Computed values

- α-Al2O3, Y_Al–Y_Al, charge +1, spin 1/2, about C1 symmetry, nucleus: O with 3 Al at 1.88 to 2.01 Å and 1 Y at 2.51 Å, with the most spin: PBEsol on HSE06 geometries ¹⁷O isotropic hyperfine coupling constant -25.3 MHz, anisotropic part b of the ¹⁷O hyperfine interaction (A∥ = a_iso + 2b) -68.9 MHz, oxygen-17 quadrupole coupling constant (QCC) -6.23 MHz, net spin within the atom's Voronoi cell 0.437 electrons
- monoclinic HfO2 in P21/c, #14, La_Hf–Al_Hf, charge -1, spin 1/2, about C1 symmetry, nucleus: O with 1 O at 2.11 Å and 3 Hf at 2.12 to 2.15 Å, 2.11 Å from the atom with the most spin: PBEsol on HSE06 geometries (remark: this charge is never the stable one) ¹⁷O isotropic hyperfine coupling constant -52.6 MHz, anisotropic part b of the ¹⁷O hyperfine interaction (A∥ = a_iso + 2b) -70.3 MHz, oxygen-17 quadrupole coupling constant (QCC) -5.61 MHz, net spin within the atom's Voronoi cell 0.439 electrons
- ordered Hf0.5Zr0.5O2 in Pc, #7, Ga_Hf–Ga_Hf, polar orthorhombic phase, Hf and Zr in alternate (001) planes, charge -1, spin 1/2, about C1 symmetry, nucleus: O with 1 Ga at 1.90 Å, 1 Zr at 2.16 Å and 1 Hf at 2.23 Å, 2.88 Å from the atom with the most spin: PBEsol on HSE06 geometries (remark: this charge is never the stable one) ¹⁷O isotropic hyperfine coupling constant -4.16 MHz, anisotropic part b of the ¹⁷O hyperfine interaction (A∥ = a_iso + 2b) -7.28 MHz, oxygen-17 quadrupole coupling constant (QCC) -3.79 MHz, net spin within the atom's Voronoi cell 0.045 electrons